DFT results

## Ti2NbZn3 in P4/mmm, vanadium substituting for Ti, site fraction 1/8
r²SCAN results
density of states within about 0.4 eV of the Fermi level: 0.532 states/eV per atom
spin polarisation near the Fermi level: -0.84 %
net spin moment of the cell: 3.045 μB
largest spin moment on one atom: 2.113 μB